Calculated properties

- amorphous InGaZnO4, O atom (bonded to 1 In and 2 Ga; 2.77 Å from the defect) at an O vacancy (charge 0; the missing O was bonded to 3 In and 1 Ga; nearest metals In at 1.7 Å, In at 2.2 Å, Ga at 2.2 Å, In at 2.3 Å and Ga at 3.5 Å): LAK on r2SCAN geometries (remark: such values missed their lab check; a learned potential made the glass; it may ionize in a larger cell; the sign means little, as η is near 1) ¹⁷O quadrupolar coupling constant C_Q -4.12 MHz